| Compound | Symmetry | System | Method | Theoretical band gap [eV] | measured |
|---|---|---|---|---|---|
| MnAg3S4(100) surface | #121 | 11.2-Å-thick slab | HSE | 0.00 | - |
| Zr4NbC4 | - | (001) surface slab, ~9 Å thick, indexed on the ordered crystal's axes, outermost C replaced by Ge | HSEsol | 0.00 | - |
| TaSe2 | Cmce | sheet, 2 layers | HSEsol+SOC | 0.00 | bulk TaSe2 (phase not stated): band gap = 0 eV (a metal, no gap) |
| RbMgSbBr6(11-20) surface | #149 | 10.6-Å-thick slab | SOGGA | 2.70 | - |
| MgYCu2(110) surface | #225 | 4.6-Å-thick slab | HSE | 0.00 | - |
| Sc2ZnGa(110) surface | #225 | 7.0-Å-thick slab | HSE | 0.00 | - |
| Ir3Ni | P4/mmm | (110) surface, 3.8 Å film | r²SCAN | 0.00 | - |
| Zr8CN2 | C2/m | (001) surface, 14.6 Å film | GGA-PBEsol | 0.00 | - |
| TaIr(001) surface | #51 | 14.4-Å-thick slab | r²SCAN | 0.00 | - |
| Pb2PdCl6 | #14 | - | r²SCAN+rVV10 | 1.75 | - |
| ScNb2Si2(100) surface | #127 | 13.7-Å-thick slab | HSE | 0.00 | - |
| RhCo(110) surface | #123 | 9.2-Å-thick slab | r²SCAN | 0.00 | - |